Ba2Pd4AuSn3 (P-4m2); hybrid DFT (HSE06); E_form -0.8 eV atom⁻¹